Task: estimate the HSE06 on r²SCAN geometries result for a Zn atom (bonded to 5 O at 1.97 to 2.28 Å) in InGaZnO4 (amorphous, quench rate = 3 K/ps) (no defects, quench #3) (remark: such values missed their lab check; a learned potential made the glass).
Answer: zinc-67 quadrupolar coupling C_Q 18.6 MHz